Calculated properties

amorphous SiO2 surface with an OH density of 4.1 nm⁻², reaction O-H* + Hf(OiPr)4 → O-Hf(OiPr)3* + iPrOH (Hf(OiPr)4 = tetraisopropoxohafnium) at a full inhibitor layer of (dimethylamino)trimethylsilane (bound by SiMe3(NMe2) + H* → SiC3H9* + C2H7N; 2.8 per nm²), in-plane cell area 1.45 nm²
functional: rev-vdW-DF2//r²SCAN+rVV10
remark: not checked against measurements; one patch of a glass that a learned potential made; the slab has a lower form
TS energy relative to separated reactants: 0.77 eV
transition-state energy relative to the adsorbed state: 1.54 eV
shift of the transition-state energy by the inhibitor, inhibited less uninhibited surface, each at its best site: 1.94 eV
reaction energy to the adsorbed products, relative to the separated reactants: 0.69 eV
overall reaction energy, separated reactants to separated products: 0.64 eV